With LAK on r²SCAN geometries, we obtain for an O atom (bonded to 3 In and 1 Zn at 2.00 to 2.18 Å) in amorphous mixed oxide of indium, gallium and zinc in the atomic proportions 5:1:3 (melt-quench model no. 2, without defects) (remark: such values missed their lab check; a learned potential made the glass) a quadrupole coupling C_Q of ¹⁷O of 2.13 MHz.
With PBEsol (partly with r²SCAN force constants) + T-matrix and Boltzmann transport, we obtain for a substitutional N atom in C (space group Fd3̄m, no. 227) (+1 charge state, 1 × 10²⁰ defects per cm³, excluding phonon scattering by free carriers) (remark: the same calculation in r2SCAN missed its lab check on dopants that give free carriers) a mean phonon-defect scattering rate from the force-constant change alone (4 THz) of 0.0047 ns⁻¹, a mean phonon-defect scattering rate from the force-constant change alone (6 THz) of 0.025 ns⁻¹, a mean phonon-defect scattering rate from the force-constant change alone (8 THz) of 0.085 ns⁻¹, a mean phonon-defect scattering rate from the force-constant change alone (12 THz) of 0.47 ns⁻¹, a mean phonon-defect scattering rate from the force-constant change alone (16 THz) of 2.3 ns⁻¹ and a mean phonon-defect scattering rate from the force-constant change alone (24 THz) of 11 ns⁻¹.
With r2SCAN, we obtain for an O atom (bonded to 1 In, 1 Ga and 2 Zn; 3.40 Å from the defect) at interstitial H (charge +1; as a hydroxyl; nearest metals Zn at 2.3 Å, Zn at 2.3 Å, Zn at 2.6 Å, Zn at 2.6 Å and In at 2.8 Å) in amorphous InGaZnO₄ (remark: not checked against measurements; a learned potential made the glass; without the cell's charged background, about 0.2 eV higher per unit of positive charge; with the core hole its sign may differ) an initial-state O 1s binding-energy shift (relative to its element's mean in the defect-free film) of 0.70 eV and an initial-state O 1s binding-energy shift (relative to the same atom without the defect) of 0.10 eV.
Calculations on CH₃C adsorbate on Al-terminated γ-TiAl (110) with r²SCAN+rVV10//rev-vdW-DF2 (remark: the same calculation in rev-vdW-DF2 missed its lab check; the slab's lower magnetic state isn't used) yield a formation energy (against CH4(g) and H2(g)) of 1.62 eV.